Computed values

crystal & space group & case & theory & result \\
\hline
MnCo$_{4}$In$_{3}$ & R-3m, no. 166 & - & PBEsol & lattice constant a 4.256 Å; lattice constant c 21.00 Å; density 9.607 g/cm³; mean distance to the nearest neighbour 2.550 Å; shortest distance from Mn to its first shell of neighbours 2.558 Å; longest distance from Mn to its first shell of neighbours 2.601 Å \\
FePt$_{3}$Ni$_{8}$ & P2/m, no. 10 & -1.5% biaxial strain in the (100) plane & PBEsol & lattice constant a 5.153 Å; lattice constant b 3.552 Å; lattice constant c 8.069 Å; density 13.30 g/cm³; mean distance to the nearest neighbour 2.512 Å; shortest distance from Pt to its first shell of neighbours 2.514 Å \\
gadolinium ditelluride (GdTe$_{2}$) & P4/nmm, no. 129 & -1% uniaxial strain along [001] & PBEsol & lattice constant a 4.397 Å; lattice constant c 8.758 Å; density 8.091 g/cm³; mean distance to the nearest neighbour 3.134 Å; shortest distance from Gd to its first shell of neighbours 3.147 Å; longest distance from Gd to its first shell of neighbours 3.242 Å \\
AuVS2 & R-3m & at 5 GPa & r2SCAN & lattice constant a 3.161 Å; lattice constant c 22.54 Å; density 7.969 g/cm³; mean distance to the nearest neighbour 2.321 Å; shortest distance from V to its first shell of neighbours 2.321 Å; longest distance from V to its first shell of neighbours 2.321 Å \\
LaY5Sc2O12 & P1 & at 9 GPa & r2SCAN & lattice constant a 6.488 Å; lattice constant b 6.486 Å; lattice constant c 6.555 Å; density 5.224 g/cm³; mean distance to the nearest neighbour 2.126 Å; shortest distance from Y to its first shell of neighbours 2.174 Å \\
Na$_{2}$PtS$_{2}$ & Immm, no. 71 & -1.6% uniaxial strain along [010] & HSE06 & lattice constant a 3.530 Å; lattice constant b 6.603 Å; lattice constant c 8.504 Å; density 5.113 g/cm³; mean distance to the nearest neighbour 2.602 Å; shortest distance from Pt to its first shell of neighbours 2.346 Å \\
Ag2TeCl6 & R-3 & -0.5% biaxial strain in the (11-20) plane & r²SCAN+D3(BJ) & lattice constant a 6.737 Å; lattice constant c 16.96 Å; density 4.135 g/cm³; mean distance to the nearest neighbour 2.578 Å; shortest distance from Cl to its first shell of neighbours 2.558 Å; strain normal to the (11-20) plane 0.446 % \\
Hg$_{2}$MgSTe$_{2}$ & I-4m2, no. 119 & +1% biaxial strain in the (110) plane & HSE06 & lattice constant a 4.474 Å; lattice constant c 19.01 Å; density 6.221 g/cm³; mean distance to the nearest neighbour 2.706 Å; shortest distance from S to its first shell of neighbours 2.630 Å; longest distance from S to its first shell of neighbours 2.630 Å \\